Compound; Symmetry; Case; Theory; Remark; Result
KAlTe2 (potassium aluminum telluride); C2/c, no. 15; -; SevenNet-l3i5 (machine-learned potential); -; average volume per atom 38.1 Å³ per atom
WTiRu6 intermetallic; P-6m2, no. 187; -; PET-MAD-S 1.6 (machine-learned potential); -; "arithmetic mean of the Voigt and Reuss shear moduli 81.00 GPa; polycrystalline Young's modulus (Hill) 218.7 GPa; c11 336.1 GPa; c12 212.1 GPa; c13 160.5 GPa; c33 452.1 GPa"
SrBi2O6 (strontium bismuth oxide); P-31m, no. 162; under 9 GPa; GGA-PBEsol; -; static dielectric constant ε0 11.8
InGaAl4P2Bi4; Cm; -; rev-vdW-DF2; -; calculated electronic band gap 0.00 eV
NbGeP; P4/nmm, no. 129; -; RPA@r²SCAN; -; formation energy -0.57 eV atom⁻¹
RbKZn2P2; P-3m1; -; PET-OMat-S (machine-learned potential); -; bulk elastic modulus 36 GPa
BiGaSeO6; P312; -; r²SCAN+D3(BJ); without LO-TO splitting; ω_max(Γ) 703 cm-1
AsOF; P-1, no. 2; under 2 GPa; r²SCAN+D3(BJ); -; average volume per atom 13.9 Å³ per atom
Rb2LaAgI6 (rubidium lanthanum silver iodide); P-3m1, no. 164; -; PET-MAD-S 1.6 (machine-learned potential); -; formation energy -1.59 eV atom⁻¹
PbSi5C6; Pmm2, no. 25; -; TASK; -; electron effective mass m* 0.37 m_e
Cu2GaBS4; I-4; +4.5% uniaxial strain along [100], other dimensions held; HSE06; -; calculated electronic band gap 2.86 eV
CaWO4; I41/a; at 6 GPa; PET-OMat-S (machine-learned potential); -; frequency of the lowest Γ-point optical mode (negative values denote imaginary frequencies) 58.96 cm-1
KRuSe2 (potassium ruthenium selenide); R3m, no. 160; -; GGA-PBEsol; -; frequency of the lowest Γ-point optical mode (negative values denote imaginary frequencies) 105.6 cm-1
Ga2STe2; Cm, no. 8; -; GGA-PBEsol; -; average volume per atom 28.0 Å³ per atom
Al2Ga2P3Sb; R3m, no. 160; under +6.75% shear between [0001] and [1-100]; HSE06; -; "calculated minimum vertical band gap 0.851 eV; strain energy per atom 13.55 meV/atom; shear stress 2.907 GPa"
BaAg5; F-43m; -; BLYP; -; mean density of states in a window of roughly ±0.2 eV centred on EF 0.646 states/eV per atom
Au2GaSb (gold gallium antimonide); R-3m, no. 166; -; HSE06; -; calculated electronic band gap 0.00 eV
CaNiPd intermetallic; Imma, no. 74; -; r²SCAN+rVV10; -; mean density of states in a window of roughly ±0.2 eV centred on EF 0.704 states/eV per atom
Ti2AlSb3 (titanium aluminum antimonide); P-4m2, no. 115; -; MACE-MPA-0 (machine-learned potential); -; formation energy -0.36 eV atom⁻¹
PdAg3 intermetallic; I4/mmm, no. 139; -; HSE06; -; mean density of states in a window of roughly ±0.2 eV centred on EF 0.225 states/eV per atom
Au2In2CuSb (gold indium copper antimonide); R3m, no. 160; -; HSE03; -; calculated electronic band gap 0.00 eV
Cd3HgSe4 (cadmium mercury selenide); R3m, no. 160; -; mBEEF; -; formation energy -0.57 eV atom⁻¹
NaAgF6; R-3m; at 1.5 GPa; vdW-DF-cx; -; average volume per atom 12.9 Å³ per atom
Li2HfI6 (lithium hafnium iodide); R-3, no. 148; -; r²SCAN+D3(BJ); -; average volume per atom 34.0 Å³ per atom